Calculated properties

compound	symmetry	functional	remark	excess enthalpy over a mechanical mixture of I4/mmm LaCo2Ge2 and I4/mmm LaCo2Si2 [meV atom⁻¹]
LaCo2SiGe	I4mm, no. 107	DFT-LDA	doubtful: it includes the strain energy of another functional's geometry	-2.114